Relaxed structures from a DFT study of an O vacancy near the interface of orthorhombic HfO2(100) on amorphous SiO2

They can include metastable forms and reference structures, such as a clean host or a free molecule. Learned potentials proposed many of the starting structures, and made any amorphous part.

A reaction's end (HHf50O173Si37, net moment 1 μB), relaxed in r2SCAN:
261
Lattice="11.2608 0 0 0.0512 11.2991 0 0 0 25.829" pbc="T T T"
O 11.149 10.225 0.021
O 6.696 1.076 0.134
O 2.885 6.007 0.152
O 4.947 7.637 0.223
O 9.264 1.892 0.282
O 0.358 6.762 0.299
O 7.247 8.846 0.272
O 4.862 4.14 0.407
O 2.439 10.902 0.364
Hf 2.396 1.833 0.949
Hf 9.077 4.105 0.94
Hf 1.099 4.962 0.97
Hf 3.541 9.275 1.059
Hf 11.245 8.571 1.167
Hf 5.872 2.785 1.342
Hf 4.616 5.864 1.291
Hf 6.797 10.689 1.251
Hf 10.417 0.608 1.433
Hf 8.2 7.367 1.383
O 8.748 10.7 1.745
O 4.218 1.591 1.782
O 10.865 3.674 1.837
O 6.561 6.172 1.857
O 1.849 8.41 1.868
O 0.94 1.08 2.45
O 7.663 3.311 2.407
O 2.011 3.377 2.443
O 5.309 10.04 2.387
O 9.887 7.894 2.532
O 3.186 5.553 2.64
O 8.861 5.575 2.561
O 4.146 7.864 2.635
O 6.456 1.006 2.717
O 10.99 10.18 2.661
O 0.709 6.101 2.936
O 5.279 3.998 3.019
O 7.477 8.607 2.99
O 3.008 10.666 3.018
O 9.756 1.61 3.112
Hf 4.583 0.502 3.595
Hf 0.254 2.831 3.61
Hf 7.029 5.09 3.63
Hf 2.41 7.292 3.602
Hf 9.23 9.651 3.697
Hf 5.628 8.547 3.95
Hf 7.908 1.8 4.01
Hf 3.409 4.05 4.008
Hf 10.257 6.271 4.006
Hf 1.252 10.827 3.97
O 3.473 1.951 4.456
O 10.287 4.21 4.513
O 5.786 6.483 4.464
O 1.232 8.734 4.487
O 8.05 11.04 4.517
O 0.493 1.276 5.017
O 7.255 3.549 5.041
O 9.517 8.066 5.034
O 5.032 10.306 5.008
O 2.723 5.797 5.101
O 1.657 3.527 5.215
O 8.42 5.798 5.191
O 3.91 8.042 5.232
O 10.659 10.33 5.242
O 6.137 1.286 5.302
O 4.637 4.237 5.719
O 0.154 6.496 5.723
O 6.901 8.777 5.681
O 2.438 11.032 5.717
O 9.107 2.009 5.755
Hf 0.058 8.591 6.249
Hf 2.279 1.784 6.266
Hf 9.052 4.064 6.276
Hf 4.538 6.315 6.26
Hf 6.807 10.844 6.264
Hf 10.308 0.619 6.596
Hf 5.818 2.858 6.649
Hf 1.342 5.103 6.648
Hf 8.07 7.388 6.577
Hf 3.623 9.628 6.598
O 6.38 6.189 7.098
O 1.896 8.501 7.119
O 4.093 1.719 7.178
O 10.878 3.939 7.158
O 8.623 10.772 7.151
O 0.816 1.12 7.587
O 9.847 7.919 7.62
O 5.378 10.19 7.636
O 7.591 3.414 7.699
O 3.129 5.627 7.675
O 8.733 5.65 7.812
O 4.249 7.929 7.835
O 10.983 10.16 7.797
O 6.48 1.141 7.944
O 1.965 3.364 7.918
O 0.747 6.221 8.343
O 7.481 8.507 8.329
O 9.719 1.721 8.419
O 5.217 3.92 8.421
O 3.049 10.757 8.368
Hf 4.702 0.629 8.94
Hf 0.163 2.861 8.931
Hf 6.902 5.188 8.89
Hf 2.482 7.387 8.86
Hf 9.17 9.693 8.855
Hf 1.2 10.776 9.134
Hf 10.15 6.39 9.164
Hf 7.878 1.906 9.327
Hf 3.395 4.01 9.337
Hf 5.661 8.657 9.275
O 1.188 8.716 9.64
O 5.648 6.557 9.672
O 10.255 4.317 9.812
O 8.198 11.197 9.926
O 3.483 1.933 9.971
O 0.591 1.208 10.104
O 2.693 5.801 10.239
O 9.54 8.129 10.212
O 5.111 10.419 10.232
O 10.64 10.331 10.329
O 7.247 3.692 10.388
O 8.353 5.945 10.368
O 3.845 8.154 10.513
O 6.129 1.441 10.598
O 1.57 3.515 10.617
O 4.608 4.274 11.043
O 11.23 6.528 11.01
O 6.943 8.903 10.951
O 9.084 2.187 11.135
O 2.224 10.803 11.104
Hf 4.418 6.367 11.426
Hf 0.106 8.626 11.415
Hf 2.134 1.546 11.502
Hf 8.986 4.251 11.467
Hf 6.69 10.915 11.638
Hf 9.944 0.406 11.651
Hf 1.198 5.241 11.844
Hf 8.187 7.527 11.821
Hf 5.871 3.031 12.093
O 6.339 6.321 12.137
O 1.796 8.193 12.279
Hf 3.318 9.462 12.275
O 10.778 3.966 12.512
O 0.256 1.47 12.619
O 8.428 11.023 12.55
O 2.979 5.777 12.816
O 3.448 0.993 12.929
O 9.845 8.164 12.868
O 10.968 10.284 12.897
O 8.746 5.78 12.95
O 5.149 10.334 13.043
O 6.063 1.247 13.108
O 7.445 3.772 13.205
O 4.583 7.699 13.152
O 1.85 3.265 13.271
Si 0.233 2.856 13.432
O 7.258 8.228 13.532
O 4.509 3.409 13.563
Si 6.068 7.184 13.555
Si 4.761 0.486 13.749
O 0.77 5.835 13.763
Si 10.299 9.272 13.99
Si 7.8 5.123 14.119
O 2.697 9.842 14.147
Si 2.251 6.105 14.308
Si 3.136 3.494 14.368
O 6.461 5.964 14.599
O 0.296 8.708 14.82
O 10.896 2.666 14.88
O 9.177 9.663 15.091
O 2.863 4.868 15.167
O 2.524 7.423 15.176
Si 1.872 8.912 15.161
O 4.719 0.627 15.378
O 2.83 2.322 15.447
O 8.713 4.97 15.442
O 0.414 0.362 15.99
Si 4.07 1.793 16.334
Si 11.061 1.828 16.263
O 9.387 7.401 16.391
O 5.051 3.098 16.467
Si 9.448 5.81 16.631
Si 9.167 9 16.587
O 1.806 9.537 16.677
O 10.967 5.261 16.842
O 9.598 1.573 16.877
Si 0.582 10.492 17.133
O 0.663 2.775 17.251
O 7.488 2.956 17.294
O 7.758 9.227 17.399
O 10.43 9.689 17.365
Si 6.035 3.524 17.674
O 3.633 1.401 17.854
Si 8.554 2.003 18.024
Si 11.258 4.087 17.965
O 6.156 5.104 18.015
O 8.74 5.473 18.047
O 0.862 0.011 18.496
O 7.83 0.666 18.605
Si 7.392 5.74 18.878
Si 7.09 8.875 18.86
O 5.522 2.759 19
O 1.036 4.556 19.107
O 7.281 7.31 19.101
H 9.188 2.682 19.162
O 5.5 9.105 19.202
Si 4.209 1.874 19.316
O 1.479 7.065 19.692
O 9.963 0.038 19.991
O 7.906 9.733 19.972
Si 0.31 11.007 19.964
Si 8.421 11.258 19.961
O 4.662 0.567 20.126
O 0.54 9.442 20.182
O 7.506 5.045 20.325
Si 1.36 5.57 20.295
O 3.275 2.712 20.37
O 3.132 8.94 20.519
Si 1.621 8.365 20.644
Si 4.75 8.884 20.645
O 2.777 5.201 20.953
O 0.952 0.583 21.116
O 7.873 0.791 21.234
O 5.16 4.287 21.197
O 5.206 7.491 21.338
Si 3.625 3.928 21.426
O 0.284 5.58 21.523
Si 6.662 4.611 21.63
Si 4.687 0.249 21.718
O 5.202 10.009 21.733
O 1.135 7.97 22.144
O 7.366 3.274 22.187
O 3.24 0.426 22.354
Si 7.236 1.684 22.386
Si 1.677 0.717 22.54
O 5.688 1.235 22.523
O 6.56 5.782 22.75
Si 0.504 6.603 22.777
Si 5.501 7.01 22.86
O 3.418 3.685 23.022
O 1.413 2.188 23.157
O 4.131 6.646 23.626
O 10.393 6.701 23.625
O 1.199 10.922 23.628
O 8.071 1.386 23.747
O 6.205 8.195 23.735
O 1.651 6.152 23.81
Si 2.552 2.871 24.129
Si 2.847 6.92 24.616
O 3.333 1.738 24.955
O 2.672 8.454 25.106
Si 7.896 1.913 25.24
Si 10.164 6.41 25.224
Si 5.878 8.668 25.226
Si 1.131 11.073 25.22
O 1.902 3.579 25.499
O 10.652 4.767 25.506
O 7.412 3.415 25.595
O 5.199 10.093 25.597
O 0.583 1.239 25.757
O 8.609 5.871 25.778
O 9.653 7.959 25.802

A reaction's end (HHf50O173Si37, net moment 1 μB), relaxed in r2SCAN:
261
Lattice="11.2608 0 0 0.0512 11.2991 0 0 0 25.829" pbc="T T T"
O 9.633 8.009 0.026
O 11.159 10.25 0.036
O 6.691 1.117 0.135
O 2.862 6.041 0.129
O 4.922 7.668 0.21
O 9.259 1.942 0.299
O 0.334 6.794 0.32
O 7.23 8.867 0.288
O 4.831 4.159 0.426
O 2.447 10.95 0.382
Hf 2.401 1.871 0.928
Hf 1.085 4.982 0.938
Hf 9.067 4.147 0.958
Hf 3.544 9.324 1.077
Hf 11.249 8.604 1.192
Hf 6.801 10.725 1.24
Hf 4.605 5.903 1.273
Hf 10.42 0.642 1.429
Hf 5.869 2.821 1.359
Hf 8.191 7.407 1.419
O 8.75 10.732 1.743
O 4.219 1.612 1.77
O 10.865 3.715 1.834
O 6.543 6.202 1.871
O 1.856 8.445 1.882
O 0.949 1.117 2.439
O 7.671 3.345 2.422
O 2.019 3.421 2.416
O 5.32 10.075 2.382
O 3.212 5.592 2.649
O 8.855 5.614 2.579
O 4.154 7.904 2.639
O 9.895 7.926 2.562
O 6.463 1.041 2.716
O 10.994 10.22 2.67
O 0.722 6.132 2.942
O 5.29 4.004 3.042
O 7.484 8.642 3.01
O 3.02 10.691 3.018
O 9.768 1.644 3.113
Hf 4.593 0.536 3.593
Hf 0.267 2.866 3.601
Hf 7.029 5.121 3.643
Hf 2.418 7.324 3.607
Hf 9.242 9.685 3.711
Hf 7.919 1.835 4.013
Hf 3.419 4.083 4.008
Hf 10.271 6.303 4.015
Hf 5.633 8.582 3.956
Hf 1.263 10.863 3.97
O 3.477 1.983 4.446
O 10.298 4.239 4.512
O 5.796 6.518 4.476
O 1.243 8.77 4.492
O 8.063 11.078 4.52
O 0.508 1.312 5.01
O 5.046 10.341 5.006
O 7.269 3.583 5.053
O 2.737 5.83 5.107
O 9.529 8.102 5.05
O 1.668 3.562 5.206
O 8.434 5.831 5.2
O 3.921 8.076 5.237
O 10.674 10.365 5.246
O 6.149 1.321 5.299
O 4.647 4.267 5.721
O 0.17 6.53 5.728
O 6.912 8.81 5.688
O 2.453 11.065 5.714
O 9.121 2.042 5.758
Hf 2.297 1.819 6.261
Hf 9.071 4.097 6.28
Hf 4.555 6.348 6.264
Hf 0.074 8.625 6.255
Hf 6.826 10.879 6.265
Hf 10.324 0.654 6.597
Hf 5.837 2.893 6.648
Hf 1.361 5.136 6.649
Hf 8.086 7.423 6.583
Hf 3.64 9.665 6.598
O 6.398 6.218 7.102
O 1.914 8.537 7.123
O 4.114 1.748 7.171
O 10.899 3.973 7.158
O 8.642 10.801 7.152
O 0.836 1.152 7.577
O 9.869 7.949 7.627
O 5.397 10.224 7.633
O 7.615 3.446 7.703
O 3.15 5.659 7.68
O 8.75 5.685 7.82
O 4.27 7.963 7.836
O 11.003 10.193 7.8
O 6.51 1.173 7.936
O 1.99 3.394 7.908
O 0.77 6.253 8.344
O 7.502 8.542 8.332
O 9.745 1.749 8.422
O 5.243 3.951 8.42
O 3.073 10.792 8.367
Hf 4.734 0.661 8.931
Hf 0.19 2.894 8.93
Hf 6.926 5.217 8.893
Hf 2.505 7.424 8.86
Hf 9.194 9.723 8.858
Hf 1.226 10.805 9.13
Hf 10.173 6.419 9.167
Hf 7.905 1.94 9.327
Hf 3.417 4.047 9.332
Hf 5.682 8.69 9.276
O 1.21 8.748 9.642
O 5.674 6.59 9.671
O 10.271 4.344 9.809
O 8.226 11.229 9.929
O 3.521 1.968 9.964
O 0.639 1.239 10.088
O 2.722 5.839 10.238
O 9.563 8.16 10.214
O 5.147 10.454 10.223
O 10.667 10.366 10.333
O 7.277 3.722 10.39
O 8.381 5.971 10.384
O 3.869 8.193 10.516
O 6.156 1.472 10.581
O 1.6 3.554 10.599
O 4.629 4.307 11.04
O 11.262 6.561 11.004
O 6.969 8.928 10.953
O 9.11 2.215 11.144
O 2.256 10.825 11.109
Hf 4.446 6.406 11.421
Hf 0.131 8.658 11.414
Hf 2.185 1.564 11.488
Hf 9.015 4.28 11.482
Hf 6.719 10.942 11.63
Hf 9.966 0.43 11.659
Hf 1.243 5.285 11.833
Hf 8.21 7.551 11.828
Hf 5.9 3.06 12.075
O 6.361 6.353 12.139
O 1.815 8.222 12.289
Hf 3.336 9.489 12.312
O 10.835 4 12.481
O 0.306 1.495 12.59
O 8.453 11.041 12.552
O 3.018 5.82 12.815
O 3.485 1.012 12.935
O 9.882 8.167 12.856
O 10.98 10.303 12.911
O 8.765 5.798 12.985
O 5.184 10.36 13.048
O 6.104 1.272 13.083
O 4.604 7.744 13.149
O 1.936 3.286 13.23
O 7.461 3.796 13.198
Si 0.319 2.894 13.377
O 7.282 8.252 13.536
O 4.571 3.432 13.574
Si 6.084 7.218 13.555
Si 4.811 0.52 13.745
O 0.809 5.848 13.762
Si 10.32 9.268 13.99
Si 7.79 5.14 14.133
O 2.715 9.861 14.187
Si 2.287 6.131 14.31
Si 3.192 3.52 14.366
O 6.451 5.994 14.597
O 11.07 2.723 14.845
O 0.314 8.711 14.826
O 9.165 9.591 15.074
O 2.911 4.895 15.157
O 2.544 7.442 15.196
Si 1.882 8.928 15.196
O 4.8 0.676 15.371
O 2.913 2.368 15.475
O 8.634 4.952 15.496
O 0.38 0.275 15.91
Si 11.064 1.759 16.137
Si 4.163 1.831 16.348
O 9.43 7.326 16.416
O 9.495 1.59 16.498
O 5.152 3.124 16.543
Si 9.139 8.922 16.562
Si 9.378 5.744 16.715
O 1.77 9.533 16.723
O 10.785 4.988 16.994
Si 0.505 10.468 17.123
O 0.563 2.607 17.295
O 7.7 9.133 17.328
O 7.58 3.091 17.429
O 10.368 9.644 17.354
Si 8.927 2.32 17.842
Si 6.097 3.57 17.782
O 3.735 1.371 17.851
Si 10.859 3.707 18.032
O 6.126 5.157 18.16
O 8.68 5.514 18.159
O 0.623 0.078 18.465
O 8.507 1.1 18.813
Si 7.026 8.9 18.811
Si 7.362 5.813 19.025
O 5.599 2.729 19.071
O 5.41 8.914 19.112
Si 4.298 1.807 19.327
O 7.401 7.399 19.257
O 0.274 4.155 19.424
O 1.039 6.722 19.617
O 0.875 9.332 19.836
O 7.625 10.06 19.756
Si 8.522 0.037 20.009
Si 0.344 10.83 19.952
O 4.758 0.487 20.113
O 3.129 8.219 20.343
O 10.045 10.786 20.284
O 3.318 2.596 20.363
Si 0.928 5.278 20.355
Si 1.533 8.028 20.448
O 7.442 5.075 20.459
Si 4.682 8.58 20.543
O 2.432 4.948 20.812
O 0.982 0.421 21.095
O 4.967 4.486 21.107
O 8.045 0.833 21.305
O 5.38 7.345 21.325
Si 3.501 3.893 21.354
H 10.101 2.761 21.459
O 4.867 9.769 21.628
Si 4.66 0.063 21.677
Si 6.474 4.588 21.663
O 0.067 5.436 21.72
O 0.933 7.898 21.956
O 6.991 3.149 22.15
O 3.257 0.442 22.324
Si 7.193 1.581 22.41
Si 1.685 0.661 22.517
O 5.783 0.814 22.561
Si 0.384 6.613 22.794
O 6.439 5.645 22.901
Si 5.498 6.971 22.898
O 3.362 3.691 22.968
O 1.389 2.146 23.099
O 4.06 6.745 23.59
O 1.233 10.896 23.643
O 10.311 6.806 23.675
O 6.22 8.17 23.747
O 8.078 1.472 23.765
O 1.588 6.272 23.801
Si 2.504 2.869 24.081
Si 2.801 6.993 24.616
O 3.309 1.765 24.922
O 2.635 8.516 25.134
Si 5.874 8.688 25.223
Si 1.143 11.089 25.229
Si 7.89 1.968 25.259
Si 10.127 6.464 25.26
O 1.861 3.605 25.441
O 10.624 4.812 25.499
O 7.398 3.465 25.625
O 5.199 10.119 25.582
O 0.581 1.26 25.742
O 8.585 5.917 25.81

A reaction's end (HHf50O173Si37, net moment 1 μB), relaxed in r2SCAN:
261
Lattice="11.2608 0 0 0.0512 11.2991 0 0 0 25.829" pbc="T T T"
O 11.148 10.227 0.018
O 6.695 1.077 0.135
O 2.886 6.01 0.149
O 4.947 7.64 0.222
O 9.263 1.892 0.279
O 0.36 6.763 0.292
O 7.248 8.85 0.269
O 4.865 4.144 0.403
O 2.437 10.902 0.362
Hf 9.077 4.104 0.936
Hf 2.394 1.834 0.952
Hf 1.1 4.966 0.973
Hf 3.539 9.275 1.055
Hf 11.245 8.571 1.161
Hf 5.871 2.788 1.338
Hf 4.615 5.866 1.289
Hf 6.795 10.69 1.252
Hf 10.415 0.609 1.431
Hf 8.201 7.367 1.375
O 8.746 10.702 1.744
O 4.218 1.594 1.782
O 10.864 3.676 1.837
O 6.561 6.175 1.853
O 1.847 8.412 1.866
O 0.937 1.08 2.45
O 7.661 3.313 2.403
O 2.009 3.376 2.447
O 5.306 10.042 2.387
O 9.885 7.895 2.525
O 3.18 5.554 2.635
O 8.86 5.576 2.557
O 4.145 7.864 2.633
O 6.454 1.007 2.717
O 10.989 10.181 2.658
O 0.706 6.105 2.933
O 5.276 4.004 3.015
O 7.476 8.608 2.986
O 3.006 10.669 3.017
O 9.754 1.611 3.111
Hf 4.581 0.504 3.595
Hf 0.251 2.832 3.609
Hf 7.028 5.092 3.626
Hf 2.409 7.295 3.6
Hf 9.227 9.653 3.693
Hf 5.628 8.549 3.947
Hf 7.906 1.802 4.008
Hf 3.408 4.052 4.005
Hf 10.254 6.274 4.003
Hf 1.249 10.829 3.969
O 3.473 1.955 4.457
O 10.285 4.213 4.511
O 5.785 6.485 4.461
O 1.23 8.736 4.486
O 8.049 11.042 4.515
O 0.491 1.278 5.017
O 7.253 3.551 5.038
O 9.515 8.068 5.03
O 5.031 10.308 5.008
O 2.721 5.799 5.098
O 1.655 3.53 5.213
O 8.417 5.801 5.188
O 3.908 8.044 5.23
O 10.657 10.332 5.24
O 6.136 1.288 5.302
O 4.635 4.239 5.717
O 0.153 6.499 5.72
O 6.899 8.779 5.679
O 2.436 11.034 5.716
O 9.105 2.011 5.753
Hf 0.056 8.593 6.247
Hf 2.278 1.787 6.265
Hf 9.05 4.066 6.274
Hf 4.536 6.317 6.258
Hf 6.806 10.846 6.263
Hf 10.306 0.622 6.595
Hf 5.816 2.861 6.647
Hf 1.34 5.106 6.645
Hf 8.068 7.391 6.575
Hf 3.621 9.631 6.597
O 6.379 6.192 7.096
O 1.894 8.503 7.116
O 8.621 10.775 7.15
O 4.091 1.721 7.177
O 10.876 3.943 7.156
O 0.814 1.124 7.586
O 9.845 7.922 7.617
O 5.376 10.193 7.636
O 7.589 3.417 7.696
O 3.127 5.631 7.672
O 8.731 5.653 7.809
O 4.247 7.932 7.833
O 10.981 10.164 7.796
O 6.478 1.144 7.944
O 1.964 3.367 7.914
O 0.745 6.225 8.34
O 7.479 8.511 8.326
O 9.717 1.724 8.417
O 5.215 3.924 8.418
O 3.047 10.76 8.366
Hf 4.7 0.632 8.939
Hf 0.161 2.865 8.928
Hf 6.9 5.19 8.887
Hf 2.48 7.391 8.857
Hf 9.168 9.697 8.854
Hf 1.198 10.781 9.133
Hf 10.148 6.394 9.161
Hf 7.876 1.909 9.326
Hf 3.393 4.014 9.334
Hf 5.659 8.661 9.274
O 1.186 8.721 9.638
O 5.647 6.56 9.669
O 10.252 4.321 9.809
O 8.195 11.2 9.924
O 3.48 1.937 9.968
O 0.587 1.212 10.104
O 2.692 5.805 10.237
O 9.539 8.133 10.209
O 5.106 10.422 10.234
O 10.638 10.335 10.329
O 7.245 3.694 10.385
O 8.351 5.948 10.364
O 3.843 8.157 10.509
O 6.126 1.444 10.6
O 1.566 3.52 10.61
O 6.941 8.908 10.949
O 4.605 4.277 11.042
O 11.23 6.533 11.006
O 9.083 2.19 11.133
O 2.222 10.809 11.102
Hf 4.418 6.371 11.423
Hf 0.105 8.631 11.414
Hf 2.132 1.552 11.5
Hf 8.984 4.254 11.465
Hf 6.687 10.918 11.641
Hf 9.943 0.41 11.653
Hf 1.198 5.246 11.841
Hf 8.187 7.531 11.818
Hf 5.868 3.034 12.094
O 6.338 6.324 12.136
O 1.796 8.2 12.276
Hf 3.32 9.467 12.27
O 10.777 3.972 12.509
O 0.254 1.476 12.623
O 8.425 11.029 12.55
O 2.978 5.784 12.812
O 3.447 1.002 12.924
O 8.745 5.784 12.946
O 9.845 8.165 12.865
O 10.964 10.287 12.898
O 5.146 10.341 13.047
O 6.061 1.252 13.112
O 4.584 7.705 13.148
O 7.444 3.776 13.2
O 1.853 3.276 13.255
Si 0.238 2.866 13.429
O 7.257 8.233 13.529
O 4.508 3.412 13.566
Si 6.068 7.188 13.553
Si 4.756 0.495 13.752
O 0.769 5.842 13.76
Si 10.299 9.271 13.99
Si 7.8 5.126 14.115
O 2.697 9.85 14.141
Si 2.25 6.112 14.304
Si 3.131 3.499 14.364
O 6.462 5.969 14.598
O 0.299 8.71 14.816
O 10.929 2.692 14.889
O 9.177 9.65 15.096
O 2.857 4.873 15.163
O 2.527 7.43 15.172
Si 1.874 8.919 15.156
O 4.704 0.644 15.381
O 2.802 2.326 15.437
O 8.717 4.97 15.433
O 0.394 0.368 15.998
Si 4.038 1.803 16.335
Si 11.045 1.837 16.263
O 9.422 7.39 16.396
O 4.997 3.124 16.472
Si 9.43 5.797 16.641
Si 9.178 8.987 16.591
O 1.808 9.547 16.669
O 9.553 1.605 16.818
O 10.913 5.192 16.909
Si 0.582 10.495 17.135
O 0.627 2.751 17.294
O 7.437 2.962 17.25
O 7.765 9.204 17.402
O 10.434 9.687 17.37
Si 5.996 3.538 17.671
O 3.602 1.409 17.855
Si 8.524 2.027 17.997
Si 0.045 4.073 18.034
O 6.108 5.114 18.035
O 8.676 5.493 18.031
O 0.874 0.005 18.5
O 7.811 0.671 18.583
H 10.117 3.657 18.797
Si 7.35 5.753 18.887
Si 7.09 8.886 18.867
O 5.501 2.758 18.995
O 1.148 4.598 19.074
O 7.25 7.321 19.133
O 5.501 9.136 19.208
Si 4.185 1.882 19.316
O 1.52 7.099 19.697
Si 8.423 11.283 19.945
O 9.965 0.071 19.972
O 7.918 9.752 19.964
Si 0.309 11.021 19.966
O 4.636 0.575 20.126
O 0.527 9.456 20.205
O 7.5 5.046 20.326
Si 1.419 5.6 20.287
O 3.261 2.728 20.376
O 3.132 8.989 20.54
Si 1.628 8.394 20.66
Si 4.752 8.915 20.652
O 2.826 5.234 20.967
O 0.955 0.597 21.116
O 7.873 0.813 21.22
O 5.178 4.253 21.215
O 5.196 7.514 21.338
Si 3.635 3.934 21.437
O 0.319 5.588 21.497
Si 6.673 4.613 21.64
Si 4.687 0.27 21.72
O 5.219 10.034 21.74
O 7.396 3.29 22.208
O 1.142 7.978 22.153
O 3.242 0.438 22.365
Si 7.244 1.699 22.382
Si 1.677 0.726 22.542
O 5.689 1.267 22.508
O 6.558 5.797 22.744
Si 0.513 6.6 22.767
Si 5.499 7.024 22.856
O 3.415 3.693 23.031
O 1.41 2.195 23.163
O 4.133 6.652 23.625
O 10.399 6.685 23.612
O 1.197 10.928 23.626
O 8.068 1.376 23.746
O 6.204 8.206 23.733
O 1.656 6.148 23.806
Si 2.55 2.875 24.135
Si 2.847 6.922 24.613
O 3.333 1.742 24.958
O 2.671 8.455 25.104
Si 7.895 1.91 25.237
Si 10.167 6.407 25.215
Si 5.878 8.673 25.225
Si 1.13 11.075 25.218
O 1.902 3.58 25.506
O 10.654 4.766 25.506
O 7.412 3.414 25.59
O 5.198 10.097 25.598
O 0.582 1.24 25.757
O 8.61 5.87 25.772
O 9.655 7.957 25.791
